r2SCAN meta-GGA run on amorphous InGaZnO4, H atom (neighbours Zn at 1.62 Å (which has 3 O), Zn at 1.75 Å (4 O); nearest O at 2.34 and 2.60 Å) at interstitial H (charge -1; as H on metal; nearest metals Zn at 1.6 Å, Zn at 1.8 Å, Ga at 2.6 Å, Zn at 2.7 Å and In at 3.2 Å) (remark: such values missed their lab check, which had only other elements; a learned potential made the glass; usually not the lowest form at this charge) finished: ²H quadrupolar coupling constant (C_Q) = 0.065 MHz, EFG tensor asymmetry = 0.36
r2SCAN-D4/SMD//B3LYP-D4 run on W–O bond scission in aqueous WO2(OH)-OWO2OH, a molecular model of WO3, by H2O with the aid of NH3, hydrolysis in 1 M etchant with 3 extra explicit solvent waters (remark: this method missed its lab check; includes the metal's uptake of water; the metal may hold too few waters; forms with a further bridge, which can be much lower, were left out) finished: ΔG_RC relative to isolated reactants (T = 25 °C) = -94.9 kJ mol⁻¹, Gibbs free energy of activation for W–O bond cleavage at 25 °C relative to the separated reactants = -52.1 kJ mol⁻¹, Gibbs free energy of the product complex relative to the separated reactants at 25 °C = -64.5 kJ mol⁻¹